DFT results

## Bi1 Nb1 S2 Se2, sheet
WC results
calculated smallest direct gap: 0.325 eV

## strontium hafnium titanium oxide Sr3HfTi2O9 [P4/mmm], [100]–[001] shear strain: +6.75%
HSEsol results
remark: doubtful: the cell may not be fully relaxed
calculated band gap: 3.09 eV

## Sc4In3N7 [R-3m]
PBEsol results
calculated smallest direct gap: 1.555 eV

## niobium zirconium chromium nitride NbZrCrN3 [P3m1]
PBE results
formation energy: -1.01 eV/atom

## hcp cadmium
PBE results
density of states within about 0.2 eV of the Fermi level: 0.270 states/eV per atom
mean Fermi velocity: 12.27 10⁵ m/s

## yttrium aluminum nitride YAl3N4 [Cmmm]
PET-MAD-S 1.6 (machine-learned potential) results
formation energy: -1.37 eV/atom

## SrCa intermetallic [Pmma]
LDA results
density of states within about 0.2 eV of the Fermi level: 1.260 states/eV per atom
mean Fermi velocity: 2.236 10⁵ m/s

## Ge1 O4 Si1 [Cmmm], under biaxial strain of +2% in the (001) plane
HSE06@PBE results
calculated band gap: 4.79 eV

## S1 Se2 Zn3 [I-4m2]
PBE results
bulk modulus: 61 GPa

## MgCdSnGeO6 [R3], +1.5% biaxial strain in the (0001) plane
PBE0@PBE results
calculated band gap: 3.79 eV

## HfTi3N4 [C2/m], +4.5% biaxial strain in the (001) plane, other dimensions held
PBE results
density of states within about 0.2 eV of the Fermi level: 0.510 states/eV per atom
energy relative to the unstrained cell: 72.99 meV/atom
mean in-plane stress, positive in tension: 22.93 GPa

## ScGe2NbO6 [Amm2]
r²SCAN results
calculated smallest direct gap: 3.317 eV

## C3 O8 Si1 [C2]
SevenNet-l3i5 (machine-learned potential) results
remark: without LO-TO splitting
highest zone-center phonon: 1232 cm-1

## Cd2SeTe [R3m]
SevenNet-0 (machine-learned potential) results
bulk modulus: 36 GPa

## SnSi3C2Ge2 [Cmm2], at 2.5 GPa
SCAN results
density of states within about 0.2 eV of the Fermi level: 0.191 states/eV per atom

## Fe2CoNi [P4/mmm]
LDA results
density of states within about 0.2 eV of the Fermi level: 1.599 states/eV per atom
mean Fermi velocity: 2.110 10⁵ m/s
spin polarisation near the Fermi level: 36.50 %
largest spin moment on one atom: 1.735 μB